Q: What does AM05 give for the (001) facet of GeSi2 (C2/c) (6.5 Å film with H-terminated surfaces) (remark: doubtful: it includes the strain energy of another functional's geometry)?
A: The E_surf with the bulk solid and H2 molecules as reference states is 0.108 J m⁻².

Q: What does PW91 give for the (110) facet of zinc-blende Si0.5Ge0.5 (9.8 Å film with H-terminated surfaces) (remark: doubtful: it includes the strain energy of another functional's geometry)?
A: The E_surf with the bulk solid and H2 molecules as reference states is 0.206 J m⁻².

Task: estimate the rSCAN result for the (110) facet of β-silicon carbide (18.6 Å film with H-terminated surfaces) (remark: doubtful: it includes the strain energy of another functional's geometry).
Answer: E_surf with the bulk solid and H2 molecules as reference states -0.109 J m⁻²

Q: What does PET-OMat-S (machine-learned potential) give for the (11-20) surface of SnSi2Ge3 (P3m1) (6.1 Å film, hydrogen-capped)?
A: The E_surf with the bulk solid and H2 molecules as reference states is 0.137 J m⁻².